Calculated properties

When an O atom (bonded to 1 In and 3 Zn; 3.00 Å from the defect) at an O vacancy holding one H (charge +1; as H on metal; the missing O was bonded to 3 In; nearest metals In at 2.1 Å, In at 2.2 Å, In at 2.9 Å, In at 3.5 Å and Zn at 3.6 Å) in a-In-Zn-O (cation ratio In:Zn = 1:5) is calculated with HSE06 on r2SCAN geometries (remark: such values missed their lab check; a learned potential made the glass), the ¹⁷O quadrupole coupling constant (C_Q) is 1.72 MHz.

When the reaction Al(acac)(CH3)* → Al(acac)* + CH3* on Al/Ni-terminated NiAl(110) (acac: acetylacetonate) is calculated with r2SCAN+rVV10//rev-vdW-DF2 (remark: this method puts whole depositions too far uphill), the surface reaction energy ΔE, each adsorbate in its own cell is 0.43 eV.